Calculated properties

orthorhombic Zn2Ag3Sr in Cmcm, orthorhombic by r2SCAN => absolute value of eQV_zz/h at the zinc nucleus 4.41 MHz, maximum zinc nuclear quadrupole resonance (NQR) frequency 1.18 MHz
tavorite lithium iron fluorosulphate in P-1, triclinic by r²SCAN+U => F 2p electron count per atom (filled states) 5.8, occupied F 2p band center relative to the valence band maximum -5.31 eV
orthorhombic magnesium sulphate (MgSO4) in Pnma, orthorhombic by r2SCAN => CBM effective mass 0.52 m_e
tetragonal AlZn4Ag3Ca2 in P-4m2, tetragonal by r2SCAN => interband imaginary permittivity ε″ at 0.5 eV 138, interband imaginary permittivity ε″ at 0.75 eV 55, interband imaginary permittivity ε″ at 1 eV 29, interband imaginary permittivity ε″ at 1.25 eV 23, interband imaginary permittivity ε″ at 1.5 eV 21, interband imaginary permittivity ε″ at 2 eV 7.9
BaCoRuO6 in P312 by r²SCAN+U => average on-site plus induced spin moment μ_s per Ru 1 μB
orthorhombic Bi2Zn2Sr in Fmmm, orthorhombic by r²SCAN+rVV10 => Zn 3d electron count per atom (filled states) 10, centre of gravity of the occupied Zn 3d states with respect to the Fermi energy -7.67 eV, Bi 6s electron count per atom (filled states) 1.9, centre of gravity of the occupied Bi 6s states with respect to the Fermi energy -11.20 eV, Bi 6p electron count per atom (filled states) 4.1, centre of gravity of the occupied Bi 6p states with respect to the Fermi energy -2.95 eV
tetragonal Re4V5 in I4/mmm, tetragonal by r2SCAN => dip position in the reflection spectrum 570 nm, R_min at the reflectivity dip 53 %
orthorhombic CuSm2BaO5 in Pnma, orthorhombic by r2SCAN => bulk-to-shear modulus ratio 1.96, longitudinal sound velocity v_L 5.33 km s⁻¹, transverse sound velocity 2.94 km s⁻¹, average elastic wave velocity v_m 3.27 km s⁻¹, Debye temperature 400 K, minimum lattice thermal conductivity 1.1 W m-1 K-1